{"compound": "O vacancy decorated with 2 H atoms near the amorphous Al2O3/amorphous InGaZnO4 interface", "system": "5.1 Å into the amorphous Al2O3 from interface 2", "method": "HISS", "remark": "one site in one model; shallow levels aren't counted; the passivant doesn't stay bonded at the defect; includes a wider rearrangement of the stack", "stable charge state at the a-InGaZnO4 VBM [e]": 4, "equilibrium charge state at EF = EC in a-InGaZnO4 [e]": 2}
{"compound": "missing O atom with H added, near the boundary of amorphous SiO2 on amorphous InGaZnO4", "system": "6.4 Å into the amorphous InGaZnO4 from interface 1", "method": "TASK", "remark": "one site in one model; shallow levels aren't counted; the passivant doesn't stay bonded at the defect; includes a wider rearrangement of the stack", "stable charge state at the a-InGaZnO4 VBM [e]": 3, "equilibrium charge state at EF = EC in a-InGaZnO4 [e]": 1}